Calculated properties

Q: What does harmonic transition-state theory on optB88-vdW//rev-vdW-DF2 give for the fragmentation of adsorbed CH<sub>3</sub>NC(CH<sub>2</sub>)N into CH<sub>2</sub>CN and CH<sub>3</sub>N adspecies on Al-terminated NiAl(100) (remark: the same calculation in rev-vdW-DF2 missed its lab check on barriers)?
A: The log10 of the forward rate constant in s⁻¹ at 200 °C is 1.9, the log10 of the forward rate constant in s⁻¹ at 300 °C is 3.9, the log10 of the forward rate constant in s⁻¹ at 400 °C is 5.4 and the log10 of the reverse rate constant in s⁻¹ at 300 °C, per site at unit coverages is 4.0.

Q: What does harmonic transition-state theory on rev-vdW-DF2 give for the elementary step Si<sub>3</sub>H<sub>8</sub>* → SiH<sub>3</sub>SiH<sub>2</sub>* + SiH<sub>3</sub>* on the Si-terminated tetragonal MoSi<sub>2</sub>(112) slab bearing 14.5 F per nm² (1.24 nm² cell) (remark: this method missed its lab check on clean surfaces' barriers; the surface itself rearranges; the layer rearranges into a higher form than its reference, and a lower one may exist; an adsorbed state may be short-lived; the layer has a lower arrangement that the search missed; counts from the reactant's rearranged layer; may include a further rebuilding of the surface; no saddle, and the path may rise further)?
A: The log10 of the reverse rate constant in s⁻¹ at 300 °C, per site at unit coverages is -0.2.

Q: What does transition-state theory on HSE06-D3(BJ)//r2SCAN+rVV10 give for the ligand transfer F* + BBr3 → Br* + BFBr2, which hands Br to a top Sc atom (originally bonded to 5 F) on ScF<sub>3</sub>(100) slab at its fivefold-coordinated site (1.62 nm² cell) (remark: r2SCAN+rVV10 missed its lab check on barriers; a higher saddle may lie on the way; a lower path may exist; the products lie above the transition state; the saddle covers only a later part of the step)?
A: The log10 of the rate coefficient in s⁻¹ for crossing the activation barrier from the adsorbed state, 150 °C is 8.8, the log10 of the rate coefficient in s⁻¹ for crossing the activation barrier from the adsorbed state, 250 °C is 9.5 and the log10 of the rate coefficient in s⁻¹ for crossing the activation barrier from the adsorbed state, 350 °C is 10.1.

Task: estimate the DD-PBE0 on HSE06 geometries result for a substitutional Ga impurity at the Hf site complexed with a substitutional F impurity at the O site in ordered Hf<sub>0.5</sub>Zr<sub>0.5</sub>O<sub>2</sub> [Pc] (polar orthorhombic phase, Hf and Zr in alternate (001) planes, charge -1, spin 1/2, on the O site with 2 Hf and 1 Zr at a mean 2.11 Å, about C1 symmetry, nucleus: F with 1 Hf at 2.07 Å and 1 Zr at 2.20 Å, part of the defect, 2.54 Å from the atom with the most spin) (remark: this charge is never the stable one).
Answer: isotropic part of the fluorine-19 hyperfine coupling 295 MHz, anisotropic ¹⁹F hyperfine constant b (A∥ = a + 2b) 28.9 MHz and atomic spin population (Voronoi partitioning) 0.038 electrons

Task: estimate the r2SCAN on r2SCAN+rVV10 geometries result for intact adsorbed BH3 on (101)-oriented α-cristobalite SiO<sub>2</sub> with surface concentrations of 2.4 × 10¹⁴ OSi(CH3)3/cm² and 2.4 × 10¹⁴ OH/cm² (coverage 0.61 per nm²) (remark: one of several forms of this termination; at best metastable, as a reacted form is lower).
Answer: vacuum level with the adsorbate relative to that of the adsorbate-free surface 0.26 eV

Q: What does r2SCAN ΔSCF on r2SCAN+rVV10 geometries give for a Ti atom (in C6H18N3Ti; bonded to 3 N, and to 3 Pd of the surface) of the adsorbed product of the step Ti(NMe2)4 → Ti(NMe2)3* + NMe2* on clean Pd(111) (coverage 0.95 per nm²) (remark: not checked against measurements; the product may have lower forms; less sure for a transition metal in a compound)?
A: The core-level Ti 2p3/2 binding-energy shift (relative to Ti bonded to 4 N in gaseous Ti(NMe2)4, after adding the adsorbate-free surface's work function) is -0.23 eV, the initial-state part of the Ti 2p3/2 shift (relative to Ti bonded to 4 N in gaseous Ti(NMe2)4, after adding the adsorbate-free surface's work function) is 2.48 eV and the final-state (screening) part of the Ti 2p3/2 shift (relative to Ti bonded to 4 N in gaseous Ti(NMe2)4, after adding the adsorbate-free surface's work function) is -2.71 eV.

Task: estimate the LC-ωPBE-D3(BJ)/SMD//B3LYP-D4 result for H<sub>2</sub>PO<sub>4</sub>⁻-mediated Si–N bond breaking in the Si(OH)F<sub>2</sub>-NHSiH<sub>3</sub> cluster model of silicon nitride in water (3 further explicit waters, etchant at 1 mol/L, associative path) (remark: this method missed its lab check).
Answer: relative Gibbs energy of the post-reaction complex (25 °C, separated reactants as zero) -27.1 kJ mol⁻¹

Q: What does r2SCAN meta-GGA give for He bound to the Al vacancy in CoAl [Pm-3m] (He next to 8 Co and 6 Al) (remark: run without spin, though r2SCAN would give the crystal moments; rough, from a coarse k-mesh)?
A: The Ω<sub>rel</sub> is -0.6 Å³.

Task: estimate the HSE06 ΔSCF on r2SCAN+rVV10 geometries result for an N atom (bonded to 2 H and C, and to Zr of the surface; donating an H bond to O) of intact adsorbed (3-aminopropyl)triethoxysilane on hydroxylated (-111) face of monoclinic-phase ZrO<sub>2</sub> bearing 4.5 bridging OH groups per square nanometer (coverage 0.75 per nm²) (remark: not checked against measurements; a bond of the surface opens).
Answer: core-level N 1s binding-energy shift (relative to N bonded to 2 H and C in gaseous APTES) -0.45 eV

Task: estimate the binary-encounter-Bethe (BEB) theory on G0W0 levels//ωB97X-D3(BJ) result for gaseous InCl2(iPr-amd) (name: dichloro(N,N'-diisopropylacetamidinato)indium) (remark: not checked against measurements).
Answer: total electron-impact ionization cross section at 70 eV 37.1 Å², total electron-impact ionization cross section at 100 eV 36.1 Å², total electron-impact ionization cross section at 200 eV 28.8 Å², total electron-impact ionization cross section at 500 eV 17.0 Å² and total electron-impact ionization cross section at 1000 eV 10.3 Å²

Task: estimate the r2SCAN+rVV10 result for CaTiO<sub>3</sub> (perovskite, 8 f.u. cell, 2 Ba in place of Ca, 2 Hf in place of Ti) (one quasi-random cell, stress-free, space group Cc) (remark: not checked against measurements).
Answer: average bond length d<sub>av</sub> of Hf 2.061 Å, minimum bond length around Hf 2.020 Å, Hf effective coordination number 6, maximum atomic displacement of Hf relative to its ideal position 0.11 Å and maximum atomic displacement of O relative to its ideal position 0.54 Å

Q: What does r2SCAN molecular dynamics give for one impact of a neutral 25 eV Ar atom on clean monoclinic HfO<sub>2</sub>(-111) surface (incident at 75° from the normal, on a line that passes 1.67 Å from Hf 0.9 Å below the top and 1.94 Å from O 0.4 Å below the top, slab at 0 K, depths below the host's highest atom, negative above it) (remark: one trajectory, not a mean)?
A: The depth of the incident particle at 36.6 fs is -2.14 Å, the depth of the incident particle at 42.6 fs is -1.98 Å, the depth of the incident particle at 78.1 fs is -1.12 Å, the depth of the incident particle at 85.5 fs is -1.05 Å, the depth of the incident particle at 103.1 fs is -1.35 Å and the depth of the incident particle at 133.8 fs is -2.29 Å.

Task: estimate the harmonic transition-state theory on RPBE//rev-vdW-DF2 result for NH<sub>3</sub>* → NH<sub>2</sub>* + H* on Ru/Si-terminated CsCl-type RuSi(110) with 6.2 N/nm² preadsorbed (0.97 nm² cell) (remark: the surface itself rearranges; an adsorbed state may be short-lived).
Answer: log10 of the reverse rate constant in s⁻¹ at 300 °C, per site at unit coverages 7.5

Q: What does ωB97X-D3(BJ) give for the product complex of the gas-phase ligand exchange Co(acac)2 + SiH(CH3)3 → CoH(acac) + Si(CH3)3(OC(CH3)(CHC(CH3)(O))) (quartet; acac: acetylacetonate)?
A: The Si–O separation for the bond created by the reaction is 1.70 Å and the Mayer bond order for the silicon–oxygen bond established in the course of the reaction is 0.92.

Task: estimate the RPBE//r2SCAN+rVV10 result for the reaction Br* + H* → HBr(g) (recombinative desorption) at the two atoms of one dimer (Ge-Br and Sn-H) on Ge(001)-(2×1):H surface, apart from the reacting sites (2.56 nm² cell) (remark: r2SCAN+rVV10 missed its lab check on barriers; no saddle was found).
Answer: activation barrier 1.20 eV

Q: What does detailed balance with unit sticking on r2SCAN+rVV10//rev-vdW-DF2 give for cyclo[C(CH3)(SiH3)CHCHCHCH] adsorbed on Si-terminated HfSi(210) (axes b < c < a) (remark: the same calculation in rev-vdW-DF2 missed its lab check on binding energies)?
A: The common logarithm of the desorption rate coefficient k<sub>des</sub> in s⁻¹ at 200 °C is -3.7, the common logarithm of the desorption rate coefficient k<sub>des</sub> in s⁻¹ at 300 °C is 0.2 and the common logarithm of the desorption rate coefficient k<sub>des</sub> in s⁻¹ at 400 °C is 2.9.